Crystal	Symmetry	System	Theory	Remark	Mean phonon-defect scattering rate at 0.5 THz (force-constant perturbation only) [ns⁻¹]	Mean phonon-defect scattering rate at 1 THz (force-constant perturbation only) [ns⁻¹]	Mean phonon-defect scattering rate at 1.5 THz (force-constant perturbation only) [ns⁻¹]	Mean phonon-defect scattering rate at 2 THz (force-constant perturbation only) [ns⁻¹]	Mean phonon-defect scattering rate at 3 THz (force-constant perturbation only) [ns⁻¹]	Mean phonon-defect scattering rate at 4 THz (force-constant perturbation only) [ns⁻¹]
zinc-blende GeSi	F-43m	Cd on Si's site, ordered model, charge -2, no free-carrier scattering, 1e20 defects/cm³	HSE06 (partly with r²SCAN force constants) + T-matrix and Boltzmann transport	the same calculation in r2SCAN missed its lab check on dopants that give free carriers; the real, disordered material conducts heat much less well	0.017	0.29	1.9	16	120	66